| formula | symmetry | system | functional | remark | ionization potential [eV] |
|---|---|---|---|---|---|
| P$_2$Sr (0 1 0) surface | P2$_1$/c | - | r²SCAN+rVV10 | - | 3.0 |
| ordered Mg$_{0.5}$Hg$_{0.25}$Zn$_{0.25}$Se (1 0 2) surface | I$\bar{4}$2m | - | r²SCAN+rVV10 | - | 6.1 |
| AsOSmZn (1 0 2) surface | P4/nmm | - | r2SCAN | 4f levels left out | 3.9 |
| Cs$_2$GeTe$_4$ (1 0 1) surface | Pnma | - | r2SCAN | - | 4.0 |
| Ba$_2$GeTe$_4$ (1 1 0) surface | Ama2 | - | r2SCAN | - | 5.4 |
| Al$_4$C$_4$Si (0 1 1) surface | Pnma | - | r2SCAN | - | 4.3 |
| BaCaP$_2$Zn (1 3 0) surface | Cmc2$_1$ | - | r²SCAN+rVV10 | - | 3.0 |
| nickel(II) selenate (1 1 2) surface | Cmcm | - | r²SCAN+U | - | 8.0 |
| Rb2PtAs2 | Cmcm | (010) surface | r²SCAN+rVV10 | - | 1.4 |
| TlICl4 | I4/mcm | (001) surface | r2SCAN | - | 7.2 |
| As$_3$Ba$_2$Cd$_2$ (1 0 $\bar{1}$) surface | C2/m | - | r²SCAN+rVV10 | - | 3.4 |
| Bi$_5$O$_{12}$Sr$_3$ (1 1 0) surface | Ia$\bar{3}$d | - | r2SCAN | - | 4.4 |